Computed values

Task: estimate the r²SCAN+rVV10 result for orthorhombic RbLaMgSe3 (Cmcm).
Answer: density of states effective mass for electrons 0.82 m_0, 300 K effective density of conduction-band states NC 1.9e+19 cm^-3, energy separation between the two lowest conduction bands 0.21 eV, valence-band hole effective mass 2.4 m_0, hole density-of-states effective mass 6.5 m_0 and hole effective density of states (Nv) at 300 K 4.1e+20 cm^-3

Task: estimate the DFT (r2SCAN) result for tetragonal TiPd9Zn2 (P4/mmm).
Answer: nearest-neighbour Pd–Zn distance 2.71 Å, dNN(Pd–Pd) 2.73 Å and nearest-neighbour Ti–Pd distance 2.73 Å

Task: estimate the r²SCAN+U result for trigonal CeNiPuO6 (P-31c).
Answer: CBM effective mass 15.00 m_0

Q: What does DFT (r2SCAN) give for orthorhombic Pd4CuSb (Cmmm)?
A: The Pd 4d PDOS per atom integrated over occupied states is 9.4, the occupied Pd 4d band center relative to the Fermi level is -2.91 eV, the Cu 3d PDOS per atom integrated over occupied states is 9.8, the occupied Cu 3d band center relative to the Fermi level is -2.37 eV, the Sb 5s PDOS per atom integrated over occupied states is 1.5 and the occupied Sb 5s band center relative to the Fermi level is -10.57 eV.

Q: What does DFT (r2SCAN) give for cubic Na4Al3Si3O12Cl (P-43n)?
A: The E above hull is 0.0 meV/atom, the cohesion energy is 5.72 eV per atom and the theoretical density is 2.31 g/cc.
Experiment gives it a density of 2.306 g/cm³ (sodalite, from X-ray cell).

Task: estimate the DFT (r2SCAN) result for monoclinic Y2Co2AlSn3 (Cm).
Answer: Y 4d PDOS per atom integrated over occupied states 2.2, occupied Y 4d band center relative to the Fermi level -2.52 eV, Co 3d PDOS per atom integrated over occupied states 8.1, occupied Co 3d band center relative to the Fermi level -1.48 eV, Al 3p PDOS per atom integrated over occupied states 2.2 and occupied Al 3p band center relative to the Fermi level -3.21 eV

Q: What does r²SCAN+rVV10 give for monoclinic CaPtCl6 (C2/c)?
A: The EFG tensor eigenvalue Vzz for Ca is -2.14 ×10²¹ V/m², the asymmetry parameter of the electric field gradient at Ca is 0.79, the abs(CQ) for Ca is 2.11 MHz and the position of the highest-frequency peak in the calcium NQR spectrum is 0.421 MHz.

Q: What does DFT (r2SCAN) give for orthorhombic Sr13Ca3 (Amm2)?
A: The formation energy per atom is 0.0 eV per atom.

Q: What does DFT (r2SCAN) give for rhombohedral La3ZrAl8 (R3m)?
A: The absorptive part of the interband relative permittivity at 3 eV is 18 and the absorptive part of the interband relative permittivity at 5 eV is 9.0.

Q: What does DFT (r2SCAN) give for tetragonal LaMg2Sn2 (P4/mmm)?
A: The color coordinate L* is 79, the CIELAB a* (+ red, − green) is -2, the yellowness (b*) is 5 and the C*ab is 5.

Task: estimate the hybrid DFT (HSE06) result for tetragonal Li2GdTmF8 (I-4) (remark: 4f levels left out).
Answer: calculated energy band gap 10.1 eV

Task: estimate the r²SCAN+rVV10 result for triclinic PaICl6 (P-1).
Answer: E above hull 32 meV/atom, cohesion energy 3.67 eV per atom, theoretical density 3.71 g/cc and heat of formation with spin-orbit effects included -1.664 eV per atom

Q: What does hybrid DFT (HSE06) give for monoclinic Ba2InIrO6 (C2/m)?
A: The calculated energy band gap is 1.2 eV.

Q: What does DFT (r2SCAN) give for LaP5 (P21/m)?
A: The calculated energy band gap is 0.1 eV.

Task: estimate the r²SCAN+rVV10 shifted to the HSE06 gap result for monoclinic Rb3NdBi2Se6 (C2/m).
Answer: refractive index in the long-wavelength limit 2.69, clamped-ion dielectric permittivity ε(∞) 7.22, n(589 nm) 3.02, long-wavelength birefringence 0.241, Δn(589 nm) 0.385 and direct absorption onset at α = 1 μm⁻¹ 2.94 eV

Task: estimate the DFT (r2SCAN) result for rhombohedral BiRhF6 (R-3).
Answer: CBM effective mass 1.10 m_0

Task: estimate the DFT (r2SCAN) result for rhombohedral Rb2TlInF6 (R-3).
Answer: E above hull 3 meV/atom, cohesion energy 3.87 eV per atom, theoretical density 5.06 g/cc and heat of formation with spin-orbit effects included -2.728 eV per atom

Q: What does DFT (r2SCAN) give for hexagonal YZn5 (P6/mmm)?
A: The ωp is 5.31 eV, the vF,rms is 7.89 ×10⁵ m/s, the product of electrical resistivity ρ and carrier mean free path λ is 14.2 ×10⁻¹⁶ Ω m², the smallest intraband plasma frequency is 5.08 eV, the ħω_p (max) is 5.75 eV and the electrical resistivity times electron mean free path (ρ·λ) for transport along the best axis is 13.0 ×10⁻¹⁶ Ω m².

Q: What does r²SCAN+rVV10 give for rhombohedral Cs4KCuSb2 (R-3m)?
A: The abs(CQ) for Cu is 45.3 MHz, the position of the highest-frequency peak in the copper NQR spectrum is 22.7 MHz and the EFG tensor eigenvalue Vzz for Sb is 0.00 ×10²¹ V/m².

Task: estimate the hybrid DFT (HSE06) result for rhombohedral K3NpPu3S8 (R-3m).
Answer: calculated energy band gap 1.9 eV

Q: What does r²SCAN+rVV10 give for monoclinic K3SnSe3 (P2_1/c)?
A: The calculated minimum direct band gap with spin-orbit coupling is 2.10 eV.

Task: estimate the r²SCAN+rVV10 result for tetragonal EuRuB (P4/nmm).
Answer: real part of the dielectric constant at a wavelength of 633 nm 4.0 and dielectric loss factor ε″ at 633 nm wavelength 6.6

Task: estimate the DFT (r2SCAN) result for orthorhombic ZrIrZn2 (Pmmn).
Answer: reflectance at 450 nm 55 %, reflectance at 550 nm 55 %, reflectance at 633 nm 51 % and reflectance at 650 nm 51 %

Task: estimate the DFT (r2SCAN) result for tetragonal ScGa2Ge (P4/mmm).
Answer: ρλ along the worst axis 10.5 ×10⁻¹⁶ Ω m²

Q: What does r²SCAN+rVV10 shifted to the HSE06 gap give for triclinic CuZnCl4 (P-1)?
A: The direct absorption onset at α = 1 μm⁻¹ is 3.09 eV, the calculated blueshift of the absorption onset from the bandgap is 0.13 eV, the direct absorption onset at α = 10 μm⁻¹ is 3.32 eV, the direct optical absorption coefficient α at λ = 589 nm is 0.00 per μm and the ideal solar conversion efficiency of a 0.5 micron thick PV cell without phonon-assisted absorption is 3.6 %.

Q: What does DFT (r2SCAN) give for Zr3ZnC (Cmcm)?
A: The color coordinate L* is 72, the CIELAB a* (+ red, − green) is 4, the yellowness (b*) is 9 and the C*ab is 10.

Task: estimate the DFT (r2SCAN) result for Rh8Pd (I4/mmm).
Answer: absorption cross section per particle volume (C_abs/V) for a small sphere immersed in water, 400 to 700 nm 6.3 μm²/μm³ and absorption cross section per particle volume (C_abs/V) for a small sphere immersed in water, 700 to 1350 nm 1.4 μm²/μm³

Q: What does DFT (r2SCAN) give for orthorhombic PuTaN3 (Pnma)?
A: The b-axis hole mass mh,b is 0.34 m_0, the m*h,∥c is 0.60 m_0 and the a-axis hole mass mh,a is 0.95 m_0.

Q: What does r²SCAN+rVV10 give for triclinic TeBr2 (P1)?
A: The formation energy per atom is -0.3 eV per atom.

Task: estimate the r²SCAN+SOC result for orthorhombic Sn2Se3 (Pnma).
Answer: r2SCAN Eg w/ SOC 0.36 eV

Q: What does DFT (r2SCAN) give for Sc2IrPd (P4/mmm)?
A: The mean Bader basin volume V_Bader of Sc is 10.1 Å³, the mean Bader basin volume V_Bader of Ir is 26.0 Å³ and the mean Bader basin volume V_Bader of Pd is 22.4 Å³.

Task: estimate the DFT (r2SCAN) result for orthorhombic BaNiHfS3 (Cmcm).
Answer: elastic stiffness constant C44 32.1 GPa, elastic stiffness constant C55 35.6 GPa and elastic stiffness constant C66 47.7 GPa